Simulation summary

Q: What does r2SCAN+U+rVV10 give for CuNi2Br6 [P-1]?
A: The total magnetic moment per atom is 0.00 μ_B/atom.